First-principles data

With PET-OMat-S (machine-learned potential), we obtain for ordered LaP0.8Sb0.2 (No. 71) a compression modulus of 65 GPa.
With v2-sregTM, we obtain for wurtzite GaAs ([0001]–[1-100] shear strain: +5.4%) a median of the energy distribution of optical transitions of 3.877 eV.
With SCAN, we obtain for InGa2 (No. 139) a computed bandgap energy of 0.0 eV.
With vdW-DF-cx, we obtain for Ag2TaPO6 (No. 12) (remark: doubtful: it includes the strain energy of another functional's geometry) a ΔEf of -1.9 eV/atom.
With DFT (PBEsol), we obtain for Hf5Ga2N3 (No. 166) a ΔEf of -1.4 eV/atom.
Calculations on MnPtGe (No. 194) with r2SCAN meta-GGA yield a cell volume per atom of 16 A^3/atom.
Calculations on In4GaSb2As3 (No. 8) (-1% biaxial strain parallel to (100)) with HSE06 hybrid DFT yield a computed minimum direct band gap of 0.222 eV.
With r2SCAN meta-GGA, we obtain for Ti2V2C3 (No. 160) (at a pressure of 3 GPa) a cell length a of 2.996 Å, a lattice constant c of 28.35 Å, a density of 5.280 g/cm³, a mean nearest-neighbour (NN) spacing of 2.046 Å, a shortest center-to-vertex distance in the C coordination polyhedron of 1.972 Å and a largest C–ligand distance in the first coordination shell of 2.234 Å.
With PET-OMat-S (machine-learned potential), we obtain for Co3Zn2Pb (No. 164) an elastic stiffness coefficient c44 of 48.29 GPa, a VRH Poisson's ratio of 0.339, a longitudinal wave speed cL in a polycrystal of 4.496 km s⁻¹, a polycrystalline transverse sound velocity of 2.218 km s⁻¹ and a ΘD (elastic) of 311.2 K.
With SevenNet-l3i5 (machine-learned potential), we obtain for Ti3Mo5 (Im-3m) (on the lattice of V3Mo5) a longitudinal wave speed cL in a polycrystal of 6.202 km s⁻¹, a polycrystalline transverse sound velocity of 2.212 km s⁻¹ and a ΘD (elastic) of 303.5 K.
Calculations on MoRu5 (Cmmm) with r2SCAN meta-GGA yield a cell volume per atom of 14 A^3/atom.
Calculations on VNO2F6 (Cmmm) with HSE06+D3 yield a cell length a of 7.081 Å, a cell length b of 6.737 Å, a lattice constant c of 5.464 Å, a density of 2.688 g/cm³, a mean nearest-neighbour (NN) spacing of 1.578 Å and a shortest center-to-vertex distance in the N coordination polyhedron of 1.122 Å.